First-principles data

## VW₂Se₄Te₂ in P3m1, trigonal
rVV10 results
formation energy: -0.33 eV per atom